At the hybrid DFT (HSE06) level, a gallium substitutional on silicon (GaSi) in alpha-quartz SiO₂ in P3₂21 (charge 0, spin 1/2, about C1 symmetry, nucleus: O with 1 Si at 1.60 Å and 1 Ga at 1.77 Å, 2.79 Å from the atom with the most spin) (remark: HSE06, which gave the structure, may spread the hole too far) shows a ¹⁷O A-tensor eigenvalue of smallest magnitude of -0.87 MHz, a ¹⁷O principal hyperfine coupling constant (middle by magnitude) of -0.99 MHz, a ¹⁷O A-tensor eigenvalue of largest magnitude of -23.8 MHz and a core-polarization contribution to the ¹⁷O isotropic hyperfine coupling constant of 6.05 MHz.
According to hybrid DFT (HSE06), Co on Hf's site in monoclinic HfO2 in P21/c (charge +2, spin 3/2, about C1 symmetry, nucleus: O with 1 Co at 1.97 Å and 2 Hf at 2.30 to 2.44 Å, 1.97 Å from the atom with the most spin) (remark: a lower, rearranged state exists; the ground state is unsure) has a ¹⁷O A-tensor eigenvalue of smallest magnitude of 19.3 MHz, a ¹⁷O principal hyperfine coupling constant (middle by magnitude) of 24.1 MHz, a ¹⁷O A-tensor eigenvalue of largest magnitude of -108 MHz and a core-polarization contribution to the ¹⁷O isotropic hyperfine coupling constant of 38.6 MHz.